{"compound": "trigonal LaGaPoO6", "space_group": "P-31c, #163", "method": "r2SCAN", "ab-plane hole mass [m0]": 3.2, "hole effective mass along the c axis [m0]": 3.7}
{"compound": "rhombohedral Li8PtO6", "space_group": "R-3, #148", "method": "r2SCAN", "average Bader volume of Li [Å3]": 2.8, "average Bader volume of Pt [Å3]": 12.8, "average Bader volume of O [Å3]": 15.0}
{"compound": "CsAgThSe3", "space_group": "Cmcm", "method": "r²SCAN+rVV10", "calculated direct gap Eg^dir [eV]": 2.42, "calculated energy gap including spin-orbit interaction [eV]": 2.34}
{"compound": "cubic PdAsS", "space_group": "P213, #198", "method": "r2SCAN", "ε″ (interband, 3 eV)": 15, "ε″ (interband, 5 eV)": 6.0}
{"compound": "Li4ZnBr6", "space_group": "Cc", "method": "r²SCAN+rVV10", "main component Vzz of the EFG tensor at Zn [×10²¹ V/m²]": -2.16, "ηQ(Zn)": 0.60, "magnitude of e²qQ/h at the Zn site [MHz]": 6.36, "position of the highest-frequency peak in the zinc NQR spectrum [MHz]": 1.80}
{"compound": "cubic Rh3VS4", "space_group": "P-43m, #215", "method": "r2SCAN", "perceptual lightness L*": 68, "CIELAB a*": 4, "CIE 1976 b* coordinate": -10, "C* (CIELAB color)": 11}
{"compound": "monoclinic La4AsN2Te2", "space_group": "C2/m, #12", "method": "r²SCAN+rVV10", "mean Bader charge on lanthanum atoms [e]": 1.76, "mean Bader charge on arsenic atoms [e]": -1.31, "mean Bader charge on nitrogen atoms [e]": -1.66, "mean Bader charge on tellurium atoms [e]": -1.22}
{"compound": "monoclinic Ag3BiF6", "space_group": "P21/c, #14", "method": "r2SCAN", "F 2p orbital occupancy per atom": 5.7, "occupied F 2p band center relative to the valence band maximum [eV]": -4.20}
{"compound": "orthorhombic ZrZnInAl", "space_group": "Pmmm, #47", "method": "r2SCAN", "shortest Zn–In bond length [Å]": 2.93, "shortest Zr–Al bond length [Å]": 2.93}
{"compound": "monoclinic Hf2TiNi2Pd2As4", "space_group": "Pm, #6", "method": "r2SCAN", "mean Bader charge on hafnium atoms [e]": 1.72, "mean Bader charge on titanium atoms [e]": 1.43, "mean Bader charge on nickel atoms [e]": -0.17, "mean Bader charge on palladium atoms [e]": -0.47, "mean Bader charge on arsenic atoms [e]": -0.90}
{"compound": "orthorhombic Yb3Pt2Ga9", "space_group": "Immm, #71", "method": "r2SCAN", "ε″ (interband, 3 eV)": 16, "ε″ (interband, 5 eV)": 8.1}
{"compound": "hexagonal Nb2AlB6", "space_group": "P6/mmm, #191", "method": "r2SCAN", "unscreened Drude ħω_p [eV]": 5.75, "lowest unscreened intraband plasma energy over electric-field directions [eV]": 5.37, "−ε′/ε″ (633 nm)": 0.08, "solar absorptance of an opaque sample [%]": 39, "VLT (10 nm film) [%]": 21, "width of the energy range where the principal components of Re ε differ in sign [eV]": 0.00}
{"compound": "monoclinic CaNpVO6", "space_group": "C2/c, #15", "method": "HSE06", "calculated direct gap Eg^dir [eV]": 3.48}
{"compound": "orthorhombic Hg3SeS2", "space_group": "Cmc21, #36", "method": "r²SCAN+rVV10", "elastic stiffness C44 [GPa]": 10.9, "elastic stiffness C55 [GPa]": 10.8, "elastic stiffness C66 [GPa]": 11.8}
{"compound": "triclinic C10H12INO6S", "space_group": "P1, #1", "method": "r²SCAN+rVV10 shifted to the HSE06 gap", "direct absorption edge (α = 1 μm⁻¹) [eV]": 4.81, "calculated offset of the absorption onset above the band gap [eV]": 0.01, "direct absorption edge (α = 10 μm⁻¹) [eV]": 4.98, "coefficient of direct absorption for 589 nm light [per μm]": 0.00, "theoretical maximum power conversion efficiency of a 0.5 μm thick solar cell from direct absorption [%]": 0.0}
{"compound": "tetragonal LaCu4As3", "space_group": "P4/mmm, #123", "method": "r2SCAN", "V/N [Å3/atom]": 17.4}